Simulation summary

- cubic NbRu2Al in #225, +1.5% (001) biaxial strain: HSE min. optical phonon freq. at Γ (imag. as negative) 198.1 cm-1
- trigonal ordered Ga0.625In0.375P in #156: GGA-PBEsol min. optical phonon freq. at Γ (imag. as negative) 31.62 cm-1
- Cu2ZnSiS2Se2 in Fmm2, at 6 GPa: LDA min. optical phonon freq. at Γ (imag. as negative) 62.91 cm-1
- cubic TiV2Ru in #216: GGA-PBEsol min. optical phonon freq. at Γ (imag. as negative) 221.0 cm-1, electron-phonon coupling parameter 0.466, conduction-electron mean free path at 300 K 4.931 nm
- tetragonal Rh2AgIn3 in #123: SevenNet-l3i5 (machine-learned potential) min. optical phonon freq. at Γ (imag. as negative) 39.09 cm-1
- tetragonal PbSiGe6 in #82, +3% biaxial strain parallel to (001), zero out-of-plane strain: r²SCAN min. optical phonon freq. at Γ (imag. as negative) 66.41 cm-1
- tetragonal Mg2CdZnO4 in #115, -1% axial strain in the [001] direction: GGA-PBEsol min. optical phonon freq. at Γ (imag. as negative) 77.42 cm-1, ε_∞ (isotropic average) 4.190, zero-frequency electronic refractive index (directional average) 2.047
- orthorhombic Ti3MoIr2 in #65: PET-MAD-S 1.6 (machine-learned potential) min. optical phonon freq. at Γ (imag. as negative) 104.3 cm-1
- orthorhombic Ti2VSi2Ge in #65: GGA-PBEsol min. optical phonon freq. at Γ (imag. as negative) 58.91 cm-1
- trigonal Cd2MnI6 in #162, constrained to the Ca2MnI6 lattice: r2SCAN+rVV10 min. optical phonon freq. at Γ (imag. as negative) 36.64 cm-1
- hexagonal SrLiAs in #187: GGA-PBEsol min. optical phonon freq. at Γ (imag. as negative) 94.33 cm-1
- monoclinic InAl7N5AsP2 in #6: r²SCAN min. optical phonon freq. at Γ (imag. as negative) 80.23 cm-1